monoclinic Cu1 Gd1 Hg6 S8 Se8 Zn8 (101) surface [Cm, #8] by r2SCAN+rVV10 -> E_surf 0.50 J/m^2
CoGa5O9 [P-3] by r²SCAN -> bulk modulus 239 GPa
tetragonal N2 Nb1 Zr1 (210) surface [P4/nmm, #129] by r²SCAN -> E_surf 1.78 J/m^2
orthorhombic Ag6 Bi1 C1 O11 [Imm2, #44] by r2SCAN+rVV10 -> bulk modulus 129 GPa